Compound & Method & Remark & Formation energy relative to CH$_{4}$(g), NH$_{3}$(g) and H$_{2}$(g) [eV] \\
\hline
CH$_{3}$CHNHCH$_{3}$/Ru(0001) adsorption system & r2SCAN+rVV10//rev-vdW-DF2 & the same calculation in rev-vdW-DF2 missed its lab check & 1.41 \\